Calculated properties

With DFT (LDA), we obtain for AuCrV2O7 (gold chromium vanadium oxide) (space group C2) a theoretical max. energy gap near EF of 0.650 eV and a theoretical E_LUMO − E_HOMO of 0.650 eV.

Calculations on CGeSi2 (space group Pmn21) with DFT-PBE yield a unit-cell parameter a of 3.342 Å, a b-axis lattice constant of 6.398 Å, a unit cell dimension c of 5.622 Å, a crystal density of 3.890 g/cm^3, an average nearest-neighbour interatomic distance of 2.038 Å and a closest atom–atom distance of 1.925 Å.

With DFT-PBEsol, we obtain for a neutral Se vacancy (next to 3 W) in WTiSe4 (space group P-6m2) (24-atom cell, from the pure elements) (remark: doubtful: it includes the strain energy of another functional's geometry) a formation energy E_f of 3.6 eV.

Calculations on indium(III) nitride with DFT (LDA) yield a unit-cell parameter a of 3.503 Å and a unit cell dimension c of 5.664 Å. Experiment gives it a = 3.545, c = 5.703 Å (wurtzite, 298 K).

With PBE+D3(BJ), we obtain for a sheet of CdHfCl6 (space group R3) (1 layer) a conduction band minimum below the vacuum level of 4.3 eV.

With PBE+D3, we obtain for ordered AlAs0.25P0.75 (space group P-43m) a theoretical max. energy gap near EF of 1.310 eV and a theoretical E_LUMO − E_HOMO of 1.310 eV.

Calculations on indium incorporated on the silicon sublattice (In_Si) in ordered Ge0.75Si0.25O2 (space group P2/m) (1 out of 4) with DFT-PBEsol yield a theoretical max. energy gap near EF of 1.544 eV and a theoretical E_LUMO − E_HOMO of 0.000 eV.

With WC, we obtain for the (10-10) surface plane of CsZrBr3 (cesium zirconium bromide) (space group P63/mmc) (thickness t = 13.8 Å) a vacuum work function of 2.5 eV.